Simulation summary

Within PBEsol, LaMnNP (space group P4/nmm) (spins ferromagnetic) is found to have a formation energy of -1.24 eV per atom.

intermetallic Nb3Fe (space group P4/mmm, #123) was studied in MACE-MPA-0 (machine-learned potential), where its formation energy equals 0.02 eV per atom.

Within HSE06, AlCTi2 MAX phase (space group P63/mmc, #194) (+4.5% biaxial strain in the (10-10) plane, other dimensions held) is found to have a density of states within about 0.2 eV of the Fermi level of 0.244 states/eV per atom, an energy relative to the unstrained cell of 59.55 meV/atom and a mean in-plane stress, positive in tension of 13.78 GPa.

Within HSE06, magnesium cadmium sulfide (MgCd6S7) (space group R3m, #160) (+1.5% biaxial strain in the (0001) plane) is found to have a volume of 25.5 Å³ per atom.

Within rSCAN, CGe3Si3Zr (space group P3m1, #156) (remark: doubtful: it includes the strain energy of another functional's geometry) is found to have a formation energy of -0.04 eV per atom.

Within SevenNet-0 (machine-learned potential), As2Bi3Ga3In2 (space group Imm2, #44) (-1.5% biaxial strain in the (001) plane) is found to have a volume of 31.3 Å³ per atom.

Within evGW0@r2SCAN, CuGa4AlTe8 (space group P-42m) (remark: doubtful) is found to have a calculated band gap of 0.78 eV.

Mn3Ge (space group P63/mmc) (+2.4% uniaxial strain along [1-100]) was studied in AM05, where its magnetic moment equals 1.09 μB per atom. When unstrained Mn3Ge (D0_22, I4/mmm) is measured, the saturation moment per atom is 0.23 μB (298 K, composition Mn3.4Ge).

Within revM06, stannite Cu2GeS4Zn (space group I-42m, #121) is found to have a calculated band gap of 3.36 eV. In experiments on Cu2GeS4Zn (I-42m), the band gap is 2.25 eV (stannite, 300 K, direct).

Within PET-OMat-S (machine-learned potential), strontium zinc bismuth hydride (SrZnBiH) (space group P3m1, #156) is found to have a lowest optical phonon at the zone centre (negative if imaginary) of 89.00 cm⁻¹.

intermetallic Nb4Ag (space group I4/m, #87) was studied in rev-vdW-DF2 (remark: doubtful: it includes the strain energy of another functional's geometry), where its formation energy equals 0.18 eV per atom.

SrPd5Ga2 (space group Immm) was studied in r2SCAN, where its density of states within about 0.2 eV of the Fermi level equals 0.286 states/eV per atom.